monoclinic Po3TeCl4 (space group Cm, No. 8) | rVV10 | bulk modulus 19 GPa
monoclinic rubidium potassium telluride (RbKTe5) (space group Cm, No. 8) | PET-OMat-S (machine-learned potential) | bulk modulus 12 GPa